Calculated properties

Q: What does B3LYP-D4/C-PCM with no outer waters give for [TiO(C2H3O2)2(OH)2]²⁻ dissolved in water (distorted octahedral, singlet, ligand bound by 3 carboxyl O; ligand, in any protonation state: acetate)?
A: The bond distance from titanium to the nearest carboxyl oxygen of the ligand is 2.210 angstrom, the Ti–O(ligand carboxyl) bond length (max.) is 2.343 angstrom, the length of the terminal Ti–oxo bond is 1.683 angstrom, the shortest Ti–O(hydroxo) bond distance is 1.892 angstrom and the longest Ti–OH bond length is 1.918 angstrom.